Simulation summary

* AgCa15Ge16N32 in I-4, neutral nitrogen vacancy defect (Vac(N)), under nitrogen-rich conditions: DFT-r2SCAN defect formation energy 0.17 eV
* Mo3Na2S4 in P-1, neutral sulfur vacancy defect (Vac(S)), under sulfur-rich conditions: DFT-r2SCAN defect formation energy 3.72 eV
* W7Ti2N10 in P4/mmm, neutral nitrogen vacancy defect (Vac(N)), under nitrogen-rich conditions: DFT-r2SCAN defect formation energy 1.27 eV
* GaPt2GeSe8 in P2/m, neutral selenium vacancy defect (Vac(Se)), under selenium-rich conditions: DFT-r2SCAN defect formation energy 0.30 eV
* Al2Fe3Si4 in Cmcm, neutral aluminum vacancy defect (Vac(Al)), under aluminum-rich conditions: DFT-r2SCAN defect formation energy 1.21 eV
* HfZnN2 in Pna2_1, neutral hafnium vacancy defect (Vac(Hf)), under hafnium-rich conditions: DFT-r2SCAN defect formation energy 10.06 eV
* AgCu2Na2KP2 in P2/c, neutral copper vacancy defect (Vac(Cu)), under copper-rich conditions: DFT-r2SCAN defect formation energy 1.21 eV
* Pd5Se4 in P2_1/c, neutral selenium vacancy defect (Vac(Se)), under selenium-rich conditions: DFT-r2SCAN defect formation energy 1.84 eV
* MgCoS2 in I-42d, neutral S vacancy, S-rich: DFT-r2SCAN defect formation energy 4.48 eV
* alpha-Li3BN2, neutral boron vacancy defect (Vac(B)), under boron-rich conditions: DFT-r2SCAN defect formation energy 5.41 eV
* Cd4HgTeSe4 in I-4, neutral cadmium vacancy defect (Vac(Cd)), under cadmium-rich conditions: r2SCAN+rVV10 defect formation energy 2.91 eV
* Ag3SnGe4P6 in I-42m, neutral Ag vacancy, Ag-rich: DFT-r2SCAN defect formation energy 1.15 eV
* Zr4HfN in C2/c, neutral nitrogen vacancy defect (Vac(N)), under nitrogen-rich conditions: DFT-r2SCAN defect formation energy 4.03 eV
* sulvanite-type TaCu3Te4, neutral copper vacancy defect (Vac(Cu)), under copper-rich conditions: r2SCAN+rVV10 defect formation energy 0.97 eV
* Mg7Pt9 in P4/mmm, neutral Pt vacancy, Pt-rich: DFT-r2SCAN defect formation energy 1.10 eV
* Li3BiZn2O6 in Fddd, neutral O vacancy, O-rich: r2SCAN+rVV10 defect formation energy 2.26 eV
* Mo6Ti18N23 in Pmmm, neutral nitrogen vacancy defect (Vac(N)), under nitrogen-rich conditions: DFT-r2SCAN defect formation energy 1.05 eV
* Mg2Ca3As2Te2 in P-3m1, neutral tellurium vacancy defect (Vac(Te)), under tellurium-rich conditions: r2SCAN+rVV10 defect formation energy 4.61 eV
* KBiTeS in F-43m, neutral Te vacancy, Te-rich: r2SCAN+rVV10 defect formation energy 1.89 eV
* Al3Fe4 in I4/mmm, neutral iron vacancy defect (Vac(Fe)), under iron-rich conditions: DFT-r2SCAN defect formation energy 1.57 eV
* RhMg2B6 in Pbam, neutral magnesium vacancy defect (Vac(Mg)), under magnesium-rich conditions: DFT-r2SCAN defect formation energy 2.72 eV
* Pt4Sc3InO14 in R-3m, neutral O vacancy, O-rich: DFT-r2SCAN defect formation energy 2.62 eV
* W11HfLu7SbO48 in P1, neutral oxygen vacancy defect (Vac(O)), under oxygen-rich conditions: DFT-r2SCAN defect formation energy 2.22 eV
* Mn4ScN5 in P3m1, neutral N vacancy, N-rich: DFT-r2SCAN defect formation energy 1.41 eV